bare MgO (100) substrate, O atom (bonded to H and C, and to Mg of the surface; donating an H bond to O) of intact adsorbed MeOH, coverage 0.71 per nm² by PBEsol ΔSCF on r²SCAN+rVV10 geometries (remark: not checked against measurements) => core-level O 1s binding-energy shift (relative to O bonded to H and C in gaseous MeOH) -1.68 eV
(0001) graphite surface, one impact of a neutral 14 eV Ar atom, incident at 60° from the normal, on a line that passes 1.42 Å from C at the top and 1.17 Å from C at the top, slab at 0 K, depths below the host's highest atom, negative above it by r²SCAN molecular dynamics (remark: one trajectory, not a mean) => distance from the projectile to its nearest atom (at 45.6 fs) 2.20 Å, distance from the projectile to its nearest atom (at 51.2 fs) 2.22 Å, distance from the projectile to its nearest atom (at 70.3 fs) 2.58 Å, distance from the projectile to its nearest atom (at 89.4 fs) 3.04 Å, distance from the projectile to its nearest atom (at 117.9 fs) 3.54 Å, distance from the projectile to its nearest atom (at 137 fs) 3.84 Å